rigid-ion Morse (force field) run on BaSr2Zr3O9 (P4/mmm) finished: bulk modulus = 181 GPa
PBE run on Sr2RuNbO6 (I4/m) (remark: doubtful: it includes the strain energy of another functional's geometry) finished: E_form = -2.50 eV/atom
rSCAN run on EuSi2 (P4132) (remark: doubtful: it includes the strain energy of another functional's geometry) finished: E_form = -0.48 eV/atom
PBE run on AgCu2Al (F-43m) finished: average volume per atom = 14.0 Å3/atom
PBE+D3(BJ) run on PtS2 (P-3m1) finished: length of lattice vector a = 3.583 Å, unit cell dimension c = 4.653 Å, ρ = 8.319 g/cm³, average nearest-neighbor distance = 2.396 Å, minimum first-shell coordination distance d_min of S = 2.396 Å, maximum first-shell bond length around sulfur = 2.396 Å; vs experiment: a = 3.55 Å (CdI2 type), density = 7.85 g/cm³ (300 K)
PBE run on RuZrMo4N6 (P3m1) finished: density of electronic states g(E) within roughly 0.4 eV on either side of the Fermi level = 0.550 states/eV per atom
SevenNet-0 (machine-learned potential) run on TaNbW2 (P2/m) finished: GH = 42.94 GPa, polycrystalline Young's modulus (Hill) = 121.9 GPa, νH = 0.419, longitudinal wave speed cL in a polycrystal = 4.454 km s⁻¹, isotropic aggregate VS = 1.662 km s⁻¹, Debye temperature from elastic constants = 217.8 K
PBE run on In4B2P3Sb3 (P3m1) finished: average volume per atom = 25.5 Å3/atom
PBE run on PtNi2 (I4/mmm), at the lattice parameters of PtCu2 finished: c-axis unscreened plasma energy = 5.899 eV, product of resistivity and electron mean free path, averaged over directions = 5.758 10⁻¹⁶ Ω m², basal-plane ρλ = 5.311 10⁻¹⁶ Ω m², ρλ figure of merit for c-axis transport = 6.924 10⁻¹⁶ Ω m²
vdW-DF-C09 run on Ba2AlTaO6 (Fm-3m) finished: E_form = -3.50 eV/atom
PBEsol run on Na3BS3 (C2/c), [001], [010] shear strain component = +1.5% finished: average nearest-neighbor distance = 2.243 Å, minimum first-shell coordination distance d_min of S = 1.831 Å, maximum first-shell bond length around sulfur = 1.854 Å
PBEsol run on B5AsSb4 (R3m) finished: ρ = 5.988 g/cm³, average nearest-neighbor distance = 2.201 Å, length of lattice vector a = 3.643 Å, unit cell dimension c = 44.60 Å, mean B-site bond distance (CN = 4) = 2.231 Å